Calculations on Lu incorporated on the Hf sublattice in polar orthorhombic hafnium oxide (Pca21) (defect charge 0, electron spin 1/2, point symmetry ~C1) with r²SCAN on HSE06 geometries (remark: a lower, rearranged state exists; the defect's images may have set the spin's place; the electron may be partly the host's own) yield a net spin on all the Hf atoms of -0.04 electrons, a net spin on all the Lu atoms of 0.01 electrons and a net spin on all the O atoms of 1.03 electrons. Calculations on Mn incorporated on the Hf sublattice in HZO (Pc) (polar orthorhombic structure, Hf and Zr in alternate (001) atomic planes, charge +1, spin quantum number 2, close to C1 point symmetry) with PBEsol on HSE06 geometries (remark: a state with opposed spins is lower; the ground state is unsure) yield a net spin on all the Hf atoms of 0.00 electrons, a net spin on all the Mn atoms of 2.72 electrons, a net spin on all the O atoms of 1.25 electrons and a net spin on all the Zr atoms of 0.02 electrons.